{"compound": "In3CoSc3Ge2", "space_group": "P-62m, No. 189", "method": "PET-OMat-S (machine-learned potential)", "VRH shear modulus G [GPa]": 46.09, "isotropic Young's modulus in the Voigt–Reuss–Hill (VRH) scheme [GPa]": 116.9, "single-crystal elastic constant C11 [GPa]": 142.8, "single-crystal elastic constant C12 [GPa]": 55.95, "single-crystal elastic constant C13 [GPa]": 60.26, "single-crystal elastic constant C33 [GPa]": 118.7}
{"compound": "beta-cristobalite-type GeO2", "space_group": "I-42d, No. 122", "method": "PET-MAD-S 1.6 (machine-learned potential)", "VRH shear modulus G [GPa]": 20.20, "isotropic Young's modulus in the Voigt–Reuss–Hill (VRH) scheme [GPa]": 48.97, "single-crystal elastic constant C11 [GPa]": 64.98, "single-crystal elastic constant C12 [GPa]": -9.29, "single-crystal elastic constant C13 [GPa]": 24.14, "single-crystal elastic constant C33 [GPa]": 55.16, "measured": "GeO2 (amorphous): shear modulus = 18 GPa; GeO2 (amorphous, vitreous): Young's modulus = 45 GPa (77 K)"}
{"compound": "V3WO8", "space_group": "Immm, No. 71", "method": "PET-OMat-S (machine-learned potential)", "VRH shear modulus G [GPa]": 84.29, "isotropic Young's modulus in the Voigt–Reuss–Hill (VRH) scheme [GPa]": 221.5, "ν (Hill average)": 0.314, "aggregate compressional wave velocity VP [km/s]": 7.299, "transverse wave speed cT in a polycrystalline solid [km/s]": 3.803, "elastic-constant Debye temperature TD [K]": 569.1}
{"compound": "Nb4Fe2NiPtSn4", "space_group": "I-4", "method": "PBEsol", "VRH shear modulus G [GPa]": 74.15, "isotropic Young's modulus in the Voigt–Reuss–Hill (VRH) scheme [GPa]": 194.2, "single-crystal elastic constant C11 [GPa]": 284.2, "single-crystal elastic constant C12 [GPa]": 113.1, "single-crystal elastic constant C13 [GPa]": 111.0}